DFT (r2SCAN) predicts that NaEu3(SO4)4 in Pm, no. 6 has a volume of 12.3 Å^3/atom.

DFT (r2SCAN) predicts that MgNiSn2 in Cmcm, no. 63 has a volume of 19.7 Å^3/atom.

DFT (r2SCAN) gives Na2NpTiO6 in P4mm, no. 99 an in-plane electron effective mass m*ab of 2.4 mₑ and a me*[001] of 1.9 mₑ.

hybrid DFT (HSE06) predicts that BaCu2SnTe4 in I222 has a calculated energy band gap of 0.54 eV.

DFT (r2SCAN) gives SrZnSi in P63/mmc a ⟨ε2^inter⟩ (800–2500 nm) of 8.2.

DFT (r2SCAN) gives Mg3Au3Zn2 in Immm, no. 71 an electronic density of states at the Fermi level N(EF) of 0.28 per eV per atom.

DFT (r2SCAN) gives Rb2ZrSiO5 in Pnma, no. 62 a density-of-states mass of conduction electrons of 3.0 mₑ, a conduction band effective density of states Nc at 300 K of 1.3e+20 cm⁻³, a splitting between the lowest and second-lowest conduction bands of 0.00 eV, an effective hole mass of 2.5 mₑ, a mdh* of 6.2 mₑ and a Nv at 300 K of 3.9e+20 cm⁻³.

r2SCAN+rVV10 predicts that C28H22Cd3O20P4 in P-1 has an elastic constant C24 of 11.2 GPa, an elastic constant C25 of -4.9 GPa, an elastic constant C26 of -1.9 GPa, an elastic constant C34 of 49.9 GPa, an elastic constant C35 of -25.8 GPa and an elastic constant C36 of -4.6 GPa.

r2SCAN+rVV10 gives Y7CoCl12 in R-3, no. 148 an in-plane electron effective mass m*ab of 10 mₑ and a me*[001] of 3.1 mₑ.

DFT (r2SCAN) gives rutile PtO2 in P42/mnm an imaginary dielectric function ε2 (interband only) at 3 eV of 6.2 and an imaginary dielectric function ε2 (interband only) at 5 eV of 10.

r2SCAN+SOC predicts that La2MgN2Cl2 in I4/mmm, no. 139 has a spin splitting ΔEVB of 0.00 meV, a valence-band spin-splitting coefficient α of 0.00 eV Å, an energy separation of the spin-split conduction bands of 0.00 meV and a conduction-band spin-splitting coefficient α of 0.00 eV Å.

DFT (r2SCAN) gives silver hexafluorotantalate in R-3, no. 148 a formation energy per atom of -2.96 eV/atom.